Calculated properties

| Compound | Case | Functional | Remark | Cl 2p3/2 binding energy shift relative to Cl bonded to Zr in gas-phase ZrCl4 [eV] |
|---|---|---|---|---|
| bare monoclinic HfO2(001) | Cl atom (bonded to Zr) of intact adsorbed ZrCl4, coverage 0.95 per nm² | HSE06 ΔSCF on r2SCAN+rVV10 geometries | not checked against measurements; the surface is metastable, as it has a lower form; partly dissociated, with a bond stretched by over 18%; a bond of the surface opens | -2.30 |